r2SCAN meta-GGA run on ordered Zr2Al0.25In0.75 (Imm2, #44) finished: density of states within about 0.4 eV of the Fermi level = 0.919 states/eV per atom, shear modulus (Hill average) = 51.57 GPa, Young's modulus (Hill average) = 132.9 GPa, energy of mixing from Zr2In and Zr2Al in the P63/mmc structure = 3.240 meV/atom, Poisson's ratio (Hill average) = 0.289, longitudinal speed of sound in a polycrystal = 4.997 km/s